Simulation summary

LDA + Kubo-Greenwood on PBEsol geometries run on NiAl [Pm-3m, no. 221], randomly distributed Pd_Ni substitutional defects, c = 6.1/100 per lattice site, or 12% relative to Ni sites only, static ions, directional average (remark: may be somewhat high, as the method gives the perfect crystal a resistivity too) finished: residual resistivity ρ_0 = 1.7 uOhm cm, specific residual resistivity of the defects ρ_0/c = 0.28 μΩ cm per % of sites
PBEsol + Kubo-Greenwood run on Cu [Fm-3m, no. 225], randomly distributed Ta_Cu substitutional defects, 2.9 defects per 100 lattice sites, static lattice, directionally averaged finished: residual resistivity ρ_0 = 36.5 uOhm cm, specific residual resistivity of the defects ρ_0/c = 13 μΩ cm per % of sites
r2SCAN + Kubo-Greenwood on PBEsol geometries run on RuAl [Pm-3m], randomly placed Nb atoms on Al sites, 11.8 per 100 lattice sites, or 24% of the Al sites, atoms at rest, averaged over directions finished: residual resistivity ρ_0 = 69.7 uOhm cm, specific residual resistivity of the defects ρ_0/c = 5.9 μΩ cm per % of sites
r2SCAN + Kubo-Greenwood on PBEsol geometries run on Al₃Sc [Pm-3m, no. 221], randomly distributed Hf_Sc substitutional defects, c = 12.0/100 per lattice site, or 48% relative to Sc sites only, static ions, directional average (remark: the extrapolation to zero broadening is over 20% unsure) finished: residual resistivity ρ_0 = 8.4 uOhm cm, specific residual resistivity of the defects ρ_0/c = 0.70 μΩ cm per % of sites
PBEsol + Kubo-Greenwood run on Al [Fm-3m, no. 225], randomly distributed Ta_Al substitutional defects, 5.8 defects per 100 lattice sites, static lattice, directionally averaged finished: residual resistivity ρ_0 = 39.2 uOhm cm, specific residual resistivity of the defects ρ_0/c = 6.8 μΩ cm per % of sites
r2SCAN + Kubo-Greenwood on PBEsol geometries run on Ta [Im-3m, no. 229], randomly distributed Zn_Ta substitutional defects, 3.0 defects per 100 lattice sites, static lattice, directionally averaged finished: residual resistivity ρ_0 = 15.3 uOhm cm, specific residual resistivity of the defects ρ_0/c = 5.1 μΩ cm per % of sites
LDA + Kubo-Greenwood on PBEsol geometries run on TiSi [Pnma, no. 62], randomly distributed N_Si substitutional defects, c = 6.2/100 per lattice site, or 12% relative to Si sites only, static ions, directional average (remark: may be somewhat high, as the method gives the perfect crystal a resistivity too; the host has few or slow carriers, so it may be off severalfold; many defects may have changed form on relaxing) finished: residual resistivity ρ_0 = 192 uOhm cm, specific residual resistivity of the defects ρ_0/c = 31 μΩ cm per % of sites
r2SCAN + Kubo-Greenwood on PBEsol geometries run on Rh [Fm-3m, no. 225], randomly distributed Ti_Rh substitutional defects, 12.0 defects per 100 lattice sites, static lattice, directionally averaged finished: residual resistivity ρ_0 = 35.7 uOhm cm, specific residual resistivity of the defects ρ_0/c = 3.0 μΩ cm per % of sites
r2SCAN + Kubo-Greenwood on PBEsol geometries run on Al₂La in the amorphous state, simulated melt quench, clamped nuclei (remark: this method missed its lab check on glasses; a learned potential made the glass) finished: residual resistivity = 175 uOhm cm
r2SCAN + Kubo-Greenwood on PBEsol geometries run on CuAl₂ [I4/mcm, no. 140], randomly distributed Ta_Al substitutional defects, c = 6.2/100 per lattice site, or 9% relative to Al sites only, static ions, directional average finished: residual resistivity ρ_0 = 74.3 uOhm cm, specific residual resistivity of the defects ρ_0/c = 12 μΩ cm per % of sites
LDA + Kubo-Greenwood on PBEsol geometries run on RhAl [Pm-3m, no. 221], randomly distributed Ti_Al substitutional defects, c = 6.1/100 per lattice site, or 12% relative to Al sites only, static ions, directional average (remark: the extrapolation to zero broadening is over 20% unsure) finished: residual resistivity ρ_0 = 77.0 uOhm cm, specific residual resistivity of the defects ρ_0/c = 13 μΩ cm per % of sites
LDA + Kubo-Greenwood on PBEsol geometries run on Ru₇₂Mo₁₈N₁₀ in the amorphous state, simulated melt quench, clamped nuclei (remark: the same calculation in r2SCAN missed its lab check on glasses; a learned potential made the glass) finished: residual resistivity = 109 uOhm cm
r2SCAN + Kubo-Greenwood on PBEsol geometries run on NiSi₂ [Fm-3m, no. 225], randomly distributed W_Ni substitutional defects, c = 5.8/100 per lattice site, or 17% relative to Ni sites only, static ions, directional average finished: residual resistivity ρ_0 = 148 uOhm cm, specific residual resistivity of the defects ρ_0/c = 26 μΩ cm per % of sites
PBEsol + Kubo-Greenwood run on Zr4Al3 [P6/mmm], antisite disorder, long-range order parameter 0.75, where 1 is ordered and 0 random, atoms at rest, averaged over directions (remark: not checked against measurements) finished: residual resistivity ρ_0 = 150 uOhm cm
r2SCAN + Kubo-Greenwood on PBEsol geometries run on Ir [Fm-3m, no. 225], randomly distributed Rh_Ir substitutional defects, 25.0 defects per 100 lattice sites, static lattice, directionally averaged (remark: spin-orbit coupling, which is left out, would probably raise it) finished: residual resistivity ρ_0 = 3.3 uOhm cm, specific residual resistivity of the defects ρ_0/c = 0.13 μΩ cm per % of sites
PBEsol + Kubo-Greenwood run on TiSi₂ [Fddd, no. 70], randomly distributed Re_Ti substitutional defects, c = 2.9/100 per lattice site, or 9% relative to Ti sites only, static ions, directional average (remark: the extrapolation to zero broadening is over 20% unsure) finished: residual resistivity ρ_0 = 42.0 uOhm cm, specific residual resistivity of the defects ρ_0/c = 15 μΩ cm per % of sites
r2SCAN + Kubo-Greenwood on PBEsol geometries run on CoSi₂ [Fm-3m, no. 225], randomly distributed Co_Si substitutional defects, 5.8 per 100 lattice sites, i.e. 9% of the Si sublattice, ferromagnetic initialization, static lattice, directionally averaged, two-current model (remark: spin mixing could raise it; this functional tends to overestimate metals' moments) finished: residual resistivity ρ_0 = 101 uOhm cm, specific residual resistivity of the defects ρ_0/c = 17 μΩ cm per % of sites
LDA + Kubo-Greenwood on PBEsol geometries run on Ru [P6₃/mmc, no. 194], randomly distributed Zr_Ru substitutional defects, 3.1 defects per 100 lattice sites, static lattice, directionally averaged finished: residual resistivity ρ_0 = 12.9 uOhm cm, specific residual resistivity of the defects ρ_0/c = 4.1 μΩ cm per % of sites
LDA + Kubo-Greenwood on PBEsol geometries run on NiSi [Pnma], randomly placed Mo atoms on Ni sites, 3.1 per 100 lattice sites, or 6% of the Ni sites, atoms at rest, averaged over directions (remark: a cell changed shape, which a film might not allow) finished: residual resistivity ρ_0 = 77.0 uOhm cm, specific residual resistivity of the defects ρ_0/c = 25 μΩ cm per % of sites
LDA + Kubo-Greenwood on PBEsol geometries run on Ni₃Al [Pm-3m, no. 221], randomly distributed Ni_Al substitutional defects, 5.8 per 100 lattice sites, i.e. 23% of the Al sublattice, ferromagnetic initialization, static lattice, directionally averaged, two-current model (remark: spin mixing could raise it; spin-orbit coupling, which is left out, would probably raise it; functionals differ widely on it; any ferromagnetism of this host is weak, and may not be real) finished: residual resistivity ρ_0 = 42.2 uOhm cm, specific residual resistivity of the defects ρ_0/c = 7.3 μΩ cm per % of sites
LDA + Kubo-Greenwood on PBEsol geometries run on CoAl [Pm-3m, no. 221], random distribution of interstitial oxygen, c = 6.1/100 per lattice site, FM starting guess, static ions, averaged over current directions, 1/ρ = 1/ρ_↑ + 1/ρ_↓ (remark: not checked against measurements; spin mixing could raise it; the interstitials may not be on their most stable site; another site could change it twofold or more; not fully relaxed) finished: residual resistivity ρ_0 = 164 uOhm cm, specific residual resistivity of the defects ρ_0/c = 27 μΩ cm per % of sites
r2SCAN + Kubo-Greenwood on PBEsol geometries run on Mo [Im-3m, no. 229], randomly distributed Mn_Mo substitutional defects, c = 12.0/100 per lattice site, FM starting guess, static ions, averaged over current directions, 1/ρ = 1/ρ_↑ + 1/ρ_↓ (remark: spin mixing could raise it severalfold; functionals differ widely on it; from only two cells; some moments ended antiparallel, which may not be the lowest order; this functional tends to overestimate metals' moments) finished: residual resistivity ρ_0 = 25.5 uOhm cm, specific residual resistivity of the defects ρ_0/c = 2.1 μΩ cm per % of sites
r2SCAN + Kubo-Greenwood on PBEsol geometries run on PtAl₂ [Fm-3m, no. 225], atomic site-swapping disorder, direction-averaged, atomic motion neglected, long-range order 0.00, ordered limit 1, random limit 0 (remark: not checked against measurements; the lattice partly rebuilt itself on relaxing; a cell changed shape, which a film might not allow) finished: residual resistivity ρ_0 = 155 uOhm cm
LDA + Kubo-Greenwood on PBEsol geometries run on W [Im-3m], randomly placed Re atoms on W sites, 6.0 per 100 lattice sites, atoms at rest, averaged over directions (remark: spin-orbit coupling, which is left out, would probably raise it) finished: residual resistivity ρ_0 = 2.7 uOhm cm, specific residual resistivity of the defects ρ_0/c = 0.45 μΩ cm per % of sites